Computed values

amorphous oxide of Ga and Zn in the atomic ratio 1:1, metal atom (of those within 4 Å) whose 1s level changes most at an O vacancy (charge +2); r2SCAN ΔSCF (remark: not checked against measurements; a learned potential made the glass; most sites include a lasting rearrangement of the glass); scatter (1σ) of the core-level Zn 2p binding-energy shift (over 27 sites where that is Zn) 0.45 eV